Computed values

Calculations on Pt2WMoNbSi6 [Cm, no. 8] with r²SCAN yield a formation energy per atom of -0.3 eV/atom.